DFT results

Formula	System	Theory	Remark	log10 of the reactive uptake coefficient at 300 °C, excluding site blocking by the layer
the reaction Ru(cymene)(chd)* → Ru(chd)* + cymene* on Ru(10-15) precovered with 5.9 NH per nm²	1.69 nm² cell, chd: 1,3-cyclohexadiene, cymene: p-cymene	harmonic transition-state theory on rev-vdW-DF2	this method missed its lab check on clean surfaces' barriers; the barrier may be far too high, as the path may not begin at the reactant's lowest pose; the layer rearranges into a higher form than its reference, and a lower one may exist; the search may have missed a lower arrangement of the layer; may be too fast, as any rise to the separated fragments isn't counted	0.0
surface reaction HCHO_ads → HCO_ads + H_ads on Mo(110) with 1.7 × 10¹⁴ cm⁻² of preadsorbed C6H6	cell cross-section 1.75 nm^2	harmonic transition-state theory on RPBE//rev-vdW-DF2	any barrier to entering the layer is left out	0.0
reaction Rh(EtCp)(chd)* → Rh(cyclo[C(CHCH3)CHCHCHCH])(chd)* + H* on Rh(111) precovered with 7.6 CO per nm²	1.57 nm² cell, chd: 1,3-cyclohexadiene	harmonic transition-state theory on rev-vdW-DF2	this method missed its lab check on clean surfaces' barriers; any barrier to entering the layer is left out; may be too fast, as any rise to the separated fragments isn't counted	0.0
reaction Ir(MeCp)(cod)* → Ir(cyclo[C(CH2)CHCHCHCH])(cod)* + H* on Ir(211) precovered with 7.7 O per nm²	1.82 nm² cell, cod: 1,5-cyclooctadiene	harmonic transition-state theory on rev-vdW-DF2	this method missed its lab check on clean surfaces' barriers; may be too fast, as any rise to the separated fragments isn't counted	0.0